## zinc-blende GeSi [F-43m], Zn on Si's site, ordered model, charge -2, no free-carrier scattering, 1e20 defects/cm³
r2SCAN + T-matrix and Boltzmann transport results
remark: this method missed its lab check on dopants that give free carriers; the real, disordered material conducts heat much less well
relative lowering of the 300 K lattice thermal conductivity: 54 %
additional thermal resistivity at 300 K: 9.1 m K/kW

## interstitial H in amorphous In2O3, 180-atom sample no. 1, Fermi level at the conduction band minimum, against ½H2
r2SCAN results
remark: a learned potential made the glass; not checked against measurements; the trap may ionise in a larger cell; includes a lasting rearrangement of the glass
formation energy E_f at the most favorable site for OH with two neighboring trapped electrons at charge -1: 0.54 eV

## the aqueous reaction H2O2 + GeH(SiH3)3 → H2O + Ge(OH)(SiH3)3, undissociated molecules at 1 mol/L in pure water, no explicit solvent
DLPNO-CCSD(T)/CBS//B3LYP-D4 plus ωB97M-V/SMD solvation results
remark: checked against only a few measurements
change in Gibbs energy on reaction at 25 °C: -348.8 kJ/mol

## amorphous In-Ga-Zn oxide (In:Ga:Zn = 10:1:1), O atom (bonded to 3 In and 1 Ga at 1.97 to 2.26 Å), defect-free, quenched sample 3
LAK on r2SCAN geometries results
remark: such values missed their lab check; a learned potential made the glass
¹⁷O quadrupole coupling C_Q (eQV_zz/h): 1.53 MHz

## diamond cubic Si [Fd-3m], Zn on Si's site next to interstitial Ni, net spin 2 μB at charge 0 and 1 μB at charge -1
HSE06 results
remark: the spin is unsure; such barriers missed their lab check, and real ones can be far lower
Marcus electron-capture barrier, q = 0: 0.41 eV
Marcus hole-capture barrier, q = -1: 0.71 eV

## gaseous CoCp(N2)⁺, quartet, cation of: (cyclopentadienyl)(dinitrogen)cobalt
ωB97X-D3(BJ) results
shortest central atom–ligand distance d(Co–C): 2.113 Å
longest Co–C distance from the central atom to a ligand: 2.235 Å
distance between the central Co atom and a coordinating N atom: 2.038 Å
angle subtended at Co by the cyclopentadienyl ring centre and the N atom: 143 °

## OH-terminated amorphous Al2O3 (7.2 OH nm⁻²), H2O adsorbed on a full inhibitor layer of bis(dimethylamino)dimethylsilane (bound by SiMe2(NMe2)2 + H* → SiC4H12N* + C2H7N; 1.8 per nm²), A = 1.11 nm² per cell
rev-vdW-DF2//r2SCAN+rVV10 results
remark: r2SCAN+rVV10 missed its lab check on layers' densities and losses; one patch of a glass that a learned potential made; the slab has a lower form
molecular adsorption energy (negative if bound): -0.70 eV

## single Ta adatom on θ-TaN(0001), with a full layer of NH in the places of the next N, allowing chemical reaction with the surface
PBEsol results
remark: the same calculation in r2SCAN+rVV10 missed its lab check; it reacts with the surface, and a lower structure may well be missing; an idealized termination
atomic binding energy to the surface, referenced to the atom in vacuum (positive if bound): 8.95 eV